DFT results

When Ag2PAsO6 (space group P-1) is calculated with HSE06, the computed band gap is 2.51 eV. When AgK2Sb (space group Cmcm) is calculated with B3PW91, the computed band gap is 2.14 eV. We ran HSE06 on TaKO2 (space group P63/mmc) and found that its computed band gap is 1.99 eV. When Cd2MgHg2ZnS6 (space group Cm) is calculated with GGA-PBEsol, the computed band gap is 0.80 eV. We ran SCAN on Pd4Mo (space group I4/m) (+1% biaxial strain in the (001) plane) and found that its computed band gap is 0.00 eV. We ran MS2 on BiRuZrLi (space group F-43m) and found that its computed band gap is 0.66 eV. When Sn2Ag2Ba (space group I4/mmm) (+1.5% biaxial strain in the (100) plane) is calculated with HISS, the computed band gap is 0.00 eV. When Sb2Se5 (space group C2/c) is calculated with optB86b-vdW, the computed band gap is 0.00 eV.